Computed values

Task: estimate the r2SCAN+SOC result for the (112̄0) facet of LaPdAuIn (space group R3m) (t_film = 4.7 Å).
Answer: electronic density of states near the Fermi level (within about 0.2 eV) 0.383 states/eV per atom

Q: What does LDA give for Sc4RhAu2Ag (space group R-3m)?
A: The electronic density of states near the Fermi level (within about 0.2 eV) is 0.805 states/eV per atom.

Q: What does HSE12s give for the (112̄0) facet of kotulskite (PdTe) (t_film = 6.2 Å) (remark: doubtful)?
A: The electronic density of states near the Fermi level (within about 0.2 eV) is 0.338 states/eV per atom.

Q: What does HSE06 give for hexagonal Pu₂O₃ (remark: doubtful)?
A: The electronic density of states near the Fermi level (within about 0.2 eV) is 0.369 states/eV per atom and the electron spin polarization in an energy window around EF is 100 %.

Task: estimate the MVS result for the (110) facet of CaAlSi (space group I4₁md) (t_film = 13.4 Å).
Answer: electronic density of states near the Fermi level (within about 0.2 eV) 0.317 states/eV per atom

Task: estimate the LDA result for the (100) facet of CsCuF₃ (space group P4/mbm) (t_film = 9.7 Å).
Answer: electronic density of states near the Fermi level (within about 0.2 eV) 0.226 states/eV per atom, electron spin polarization in an energy window around EF 1.35 % and largest on-site spin moment 0.101 Bohr magnetons

Task: estimate the rev-vdW-DF2 result for RhCoCuAl₃ (space group Amm2).
Answer: electronic density of states near the Fermi level (within about 0.2 eV) 0.515 states/eV per atom

Q: What does LDA give for the (101) facet of PtAl₄Ge (space group P4/mmm) (t_film = 13.8 Å)?
A: The electronic density of states near the Fermi level (within about 0.2 eV) is 0.235 states/eV per atom.

Task: estimate the HSE06 result for the (101̄0) facet of Au₅Ag (space group P6̄2m) (t_film = 12.9 Å) (remark: doubtful).
Answer: electronic density of states near the Fermi level (within about 0.2 eV) 0.212 states/eV per atom

Task: estimate the rev-vdW-DF2 result for a 2D sheet of SbSe₂ (space group P3̄m1) (3 layers thick).
Answer: electronic density of states near the Fermi level (within about 0.2 eV) 0.608 states/eV per atom

Q: What does r2SCAN+SOC give for the (112̄0) facet of Zr₂Se (space group P6₃/mmc) (t_film = 6.9 Å)?
A: The electronic density of states near the Fermi level (within about 0.2 eV) is 0.859 states/eV per atom.

Q: What does HSEsol give for the (101̄1) facet of V₄Cr₂Mn₃ (space group P3̄m1) (t_film = 12.6 Å)?
A: The electronic density of states near the Fermi level (within about 0.2 eV) is 0.406 states/eV per atom.

Q: What does r²SCAN give for a (100) film of YMnPdSi2 (about 8 Å thick, with Re for the outermost Mn)?
A: The electronic density of states near the Fermi level (within about 0.2 eV) is 0.497 states/eV per atom, the electron spin polarization in an energy window around EF is 6.97 % and the largest on-site spin moment is 3.475 Bohr magnetons.

Task: estimate the OFR2 result for Co₂Ge (space group P4/nmm).
Answer: electronic density of states near the Fermi level (within about 0.2 eV) 0.947 states/eV per atom, electron spin polarization in an energy window around EF -68.37 % and largest on-site spin moment 1.189 Bohr magnetons

Task: estimate the PBEsol result for the (101̄0) facet of Zr₆CuTe₂ (space group P6̄2m) (t_film = 6.6 Å).
Answer: electronic density of states near the Fermi level (within about 0.2 eV) 1.558 states/eV per atom

Q: What does WC give for the (110) facet of Li₂NiIn (space group F4̄3m) (t_film = 10.8 Å)?
A: The electronic density of states near the Fermi level (within about 0.2 eV) is 0.478 states/eV per atom.

Task: estimate the r²SCAN result for the (100) surface of LaIr2GeP (space group P4/nmm) (6.2 Å film).
Answer: electronic density of states near the Fermi level (within about 0.2 eV) 0.603 states/eV per atom

Task: estimate the PBEsol result for the (001) facet of Zr₂BN (space group Cmcm) (t_film = 8.0 Å).
Answer: electronic density of states near the Fermi level (within about 0.2 eV) 0.570 states/eV per atom

Task: estimate the r²SCAN result for ordered Zr₀.₅Ti₁.₅Ge (space group I4mm).
Answer: electronic density of states near the Fermi level (within about 0.2 eV) 0.950 states/eV per atom

Q: What does HSE06 give for Pt₄Ni (space group I4/m) (remark: doubtful: the run may have ended in a false, metastable or unconverged electronic or spin state)?
A: The electronic density of states near the Fermi level (within about 0.2 eV) is 0.562 states/eV per atom, the electron spin polarization in an energy window around EF is -52.89 % and the largest on-site spin moment is 1.047 Bohr magnetons.

Q: What does PBEsol give for MoRhPt (space group I4mm)?
A: The electronic density of states near the Fermi level (within about 0.2 eV) is 0.778 states/eV per atom, the ⟨vF⟩ is 4.996 10⁵ m/s, the VRH shear modulus G is 140.4 GPa, the polycrystalline Young's modulus (Hill) is 361.8 GPa, the elastic tensor component C11 is 519.7 GPa and the elastic tensor component C12 is 115.6 GPa.

Q: What does PBEsol give for a (11-20) film of AuBi2As (about 10 Å thick (on the ordered crystal's own axes)) (remark: doubtful)?
A: The electronic density of states near the Fermi level (within about 0.2 eV) is 0.440 states/eV per atom.

Task: estimate the v2-sregTM result for the (101̄0) facet of HfAuAl (space group P6̄2m) (t_film = 17.5 Å).
Answer: electronic density of states near the Fermi level (within about 0.2 eV) 0.535 states/eV per atom

Q: What does PBEsol give for the (101) surface of Nb5VW4 (space group P4/mmm) (6.3 Å film)?
A: The electronic density of states near the Fermi level (within about 0.2 eV) is 1.184 states/eV per atom.